{"compound": "MnSn2SbO8", "space_group": "Cmmm", "method": "r²SCAN+SOC", "orbital contribution to the Mn magnetic moment with spins oriented along the c axis [μB]": -0.016}
{"compound": "Al2IrO6", "space_group": "P42/mnm", "method": "r2SCAN meta-GGA", "absolute local spin moment on Ir including SOC [μB]": 0.23}
{"compound": "Bi1 Ca5 P2", "space_group": "I4/mcm, tetragonal", "method": "r²SCAN+rVV10", "shortest Ca–P bond length [Å]": 2.81, "shortest Ca–Bi bond length [Å]": 3.43}
{"compound": "Al1 Ca1 Pt2", "space_group": "P6_3/mmc, hexagonal", "method": "r2SCAN meta-GGA", "principal EFG component Vzz at the Pt site [×10²¹ V/m²]": 6.80, "EFG asymmetry (Pt)": 0.00}
{"compound": "O1 Te1 Zr1", "space_group": "P4/nmm, tetragonal", "system": "Nb-on-Zr substitution (Nb(Zr)), growth conditions giving the lowest defect formation energy", "method": "r²SCAN+rVV10 with HSE06 band edges", "formation energy at the VBM for charge state +1 [eV]": 0.86, "formation energy at the VBM for charge state 0 [eV]": 1.04}
{"compound": "HfRhIrSn", "space_group": "I-4m2", "system": "193Ir Mössbauer spectrum", "method": "r2SCAN meta-GGA", "Mössbauer quadrupole splitting of iridium [mm/s]": -1.45, "principal EFG component Vzz at the Ir site [×10²¹ V/m²]": -9.38, "EFG asymmetry (Ir)": 0.00}
{"compound": "Cs1 K2 O4 Os1", "space_group": "I-4m2, tetragonal", "method": "r2SCAN meta-GGA", "modulus of the osmium nuclear quadrupole coupling e²Qq/h [MHz]": 1345, "highest NQR transition frequency for Os [MHz]": 690}
{"compound": "Br6 H1 Np1", "space_group": "C2/m, monoclinic", "method": "r²SCAN+rVV10 shifted to the HSE06 gap", "direct absorption onset at α = 10 μm⁻¹ [eV]": 2.54}